Calculations on the (Va_Ga + N_O) complex in beta-Ga2O3 (space group C2/m) with HSE06 hybrid DFT (remark: N_O–v_Ga(-4) may not be converged; N_O–v_Ga can rearrange into a lower defect; shallow levels aren't counted) yield a lowest stable charge state q_min of -4 e.

With HSE06 hybrid DFT, we obtain for the (Ta_Hf + N_O) complex in m-HfO2 (remark: shallow levels aren't counted) a lowest stable charge state q_min of -2 e.

With HSE06 hybrid DFT, we obtain for the (Cl_C + C_Si) complex in 4H-SiC (remark: C_Si–Cl_C(-1) can rearrange into a lower defect; C_Si–Cl_C can rearrange into a lower defect; shallow levels aren't counted) a lowest stable charge state q_min of -1 e.

Calculations on the (Nb_Zr + Ga_Zr) complex in monoclinic ZrO2 (space group P21/c) with HSE06 hybrid DFT (remark: shallow levels aren't counted) yield a lowest stable charge state q_min of -2 e.